[transition-state theory on PBEsol with r²SCAN+rVV10's prefactor] single Zn adatom at a close-packed step of Au(100) (remark: the same calculation in r2SCAN+rVV10 missed its lab check on barriers): rate per path of hopping on the terrace (25 °C) = 5.1 s⁻¹, rate per path of hopping on the terrace (100 °C) = 1300 s⁻¹, rate per path of hopping on the terrace (250 °C) = 760000 s⁻¹, rate per path of hopping on the terrace (400 °C) = 2.6e+07 s⁻¹